ωB97M-V/SMD//B3LYP-D4 run on H₃O⁺ attack on Si(SiH₃)₂F-SiH₃ (a molecular model of silicon) in water with hydrolysis of the Si–Si bond, plus 3 explicit H2O, etchant conc. 1 M, proceeding associatively (remark: this method missed its lab check; probably too high, as the hydronium must stay beside the bond) finished: electronic energy of the pre-reaction complex with respect to the separated reactants = -22.6 kJ/mol, electronic energy of transition state 2 with respect to the isolated reactants, Si-Si cleavage and 2 H transfers = 93.7 kJ/mol, Eel(product complex) − Eel(separated reactants) = -102.6 kJ/mol
ωB97M-V/SMD//B3LYP-D4 run on the aqueous cleavage of the Al-P bond of AlCl2(H2O)-PH2 (a cluster model of AlP) by acid hydrolysis with H3O⁺, 3 further explicit waters, etchant at 1 mol/L, hydrolysis (remark: this method missed its lab check; includes the metal's uptake of water; the metal may hold too few waters) finished: electronic energy of the pre-reaction complex with respect to the separated reactants = -47.4 kJ/mol, ΔE_elec(TS1), H transfer, referenced to separated reactants = -14.8 kJ/mol, electronic energy of the intermediate relative to the separated reactants (with the bond whole and no new group other than water on the metal) = -144.7 kJ/mol, Eel(product complex) − Eel(separated reactants) = -166.0 kJ/mol
ωB97M-V/SMD//B3LYP-D4 run on the aqueous cleavage of the Si-N bond of SiF3-N(SiH3)2 (a cluster model of silicon nitride) by H3PO4, 1 further explicit water, etchant at 1 mol/L, associative path (remark: this method missed its lab check) finished: electronic energy of the pre-reaction complex with respect to the separated reactants = -31.6 kJ/mol, electronic energy change from the separated reactants to the first transition state (forming the Si-O bond) = -32.9 kJ/mol, electronic energy of the first intermediate (adduct) relative to the separated reactants = -49.3 kJ/mol, ΔE(TS2, H transfer) relative to separated reactants = -20.3 kJ/mol, E_elec rel. to isolated reactants (2nd intermediate, adduct) = -54.6 kJ/mol, electronic energy of the third saddle point (Si-N breaking) relative to the separated-reactant limit = -37.1 kJ/mol
ωB97M-V/SMD//B3LYP-D4 run on wet-etch step in which H₃PO₄ in water breaks the Si-O bond of the SiO₂ cluster model Si(OSiH₃)(OH)₂-OSiH₃, 1 further explicit water, etchant at 1 mol/L, associative path (remark: this method missed its lab check) finished: electronic energy of the pre-reaction complex with respect to the separated reactants = -46.4 kJ/mol, electronic energy change from the separated reactants to the first transition state (forming the Si-O bond) = -26.3 kJ/mol, electronic energy of the first intermediate (adduct) relative to the separated reactants = -27.6 kJ/mol, ΔE(TS2, H transfer) relative to separated reactants = 9.6 kJ/mol, E_elec rel. to isolated reactants (2nd intermediate, adduct) = -10.9 kJ/mol, electronic energy of the third saddle point (Si-O breaking) relative to the separated-reactant limit = -6.6 kJ/mol
ωB97M-V/SMD//B3LYP-D4 run on wet-etch step in which H₃PO₄ in water breaks the Ga-N bond of the GaN cluster model GaCl₂(H₂O)-NH₂, with 3 extra explicit water molecules and 1 M etchant, route where the new group first attaches to the metal (remark: this method missed its lab check; includes the metal's uptake of water; the metal may hold too few waters) finished: electronic energy of the pre-reaction complex with respect to the separated reactants = -72.4 kJ/mol, electronic energy of the second saddle point (Ga-N breaking) relative to the separated-reactant asymptote = -13.5 kJ/mol